DFT results

## cubic scandium fluoride
PW91 results
remark: doubtful
CBM effective mass: 1.61 m_e

## MgPbGe2N4 (space group Cm), at 2 GPa
revTPSS results
CBM effective mass: 0.57 m_e